Simulation summary

(011̄2) O₆VY₃ surface [R3̄, rhombohedral], on: anion
functional: r²SCAN+U
H adsorption energy at an anion site: -0.40 eV

Cd₇CoCu₁₆O₃₂ [C2, monoclinic]
functional: r²SCAN+U
formation energy per atom: -0.8 eV atom⁻¹

Na₂O₃Re [P6₃/mcm, hexagonal]
functional: r²SCAN+rVV10
shear modulus μ: 39 GPa
Young modulus: 96 GPa

O₉Ti₃Y₂ [Pnma, orthorhombic]
functional: HSE06 hybrid DFT
calculated minimum direct band gap: 3.91 eV

(001) Bi₃₁CoO₃₂Se₁₆ surface [P4mm, tetragonal]
functional: r2SCAN meta-GGA
E_surf: 0.5 J m⁻²

OTi₁₆ [P3̄m1, trigonal], nonmagnetic calculation
functional: r2SCAN meta-GGA
formation energy per atom: -0.3 eV atom⁻¹

Al₇CuNa₂ [P4mm, tetragonal], face: (0 0 1)
functional: r²SCAN+rVV10
remark: with most of the surface rearranged
Wulff-shape surface energy Σγ_hkl A_hkl/ΣA_hkl: 1.03 J m⁻²
percentage of total facet area from the dominant form in the equilibrium morphology: 28 %
ECS flatness: 1
elongation of the Wulff polyhedron: 1.11
equilibrium crystal shape (ECS) sphericity Ψ: 0.97
E_form (5 nm NP): 0.169 eV atom⁻¹

Pd2Sb3Te [P-3m1]
functional: r²SCAN+rVV10
net magnetic moment μ: 0.0 μB per atom